First-principles data

[r2SCAN and HSE06] LiRhF6 (R-3): ε(0) = 6.1
[r²SCAN] melilite-type Ca2BeSi2O7: ordinary index of refraction no (E ⊥ c) = 1.684, refractive index for polarisation parallel to the c-axis = 1.698; vs experimental value: refractive index = 1.664 (gugiaite, at 589 nm, in the basal plane), refractive index = 1.672 (gugiaite, at 589 nm, along c)